DFT results

Calculations on a pair of substitutional tantalum (replacing ruthenium) and interstitial carbon atoms in ruthenium (space group P6₃/mmc) (96-site supercell, pair separation 2.12 Å, 4 common host neighbors, C coordinated by 5 Ru) with RPBE on rescaled r²SCAN geometries (remark: not checked against measurements) yield a pair binding energy (positive when binding is favorable) of 0.218 eV. Calculations on the Ti-H pair (Ti on Al's site and interstitial H) in RuAl (space group Pm-3m) (CsCl type structure, 108-site supercell, 3.47 Å apart, sharing 1 host neighbour, H beside 2 Ru and 2 Al) with DFT (r2SCAN) (remark: not checked against measurements) yield a pair binding energy (positive when binding is favorable) of 0.003 eV. With DFT (r2SCAN), we obtain for the Mn_Al–Ti_Al defect pair in aluminum (space group Fm3̄m) (AFM pair configuration, d = 4.91 Å vs 4.88 Å on the ideal lattice, 2 host neighbors in common, 108-site cell) (remark: this method missed its lab check on indium's pairs in Cu and Ag; may not be converged with the k-mesh) a pair binding energy (positive when binding is favorable) of 0.032 eV. With RPBE on r²SCAN+rVV10 geometries, we obtain for Cs adatom on free-standing single-layer 1T-PtSe₂ with a V_Pt monovacancy (remark: the same calculation in r2SCAN+rVV10 missed its lab check; a much deeper state that heals the lattice may be missing) an adsorption energy at the most stable site, relative to the isolated atom (positive = bound) of 2.29 eV and an energy of the most strongly bound site measured from the adatom state on the pristine sheet of -0.75 eV.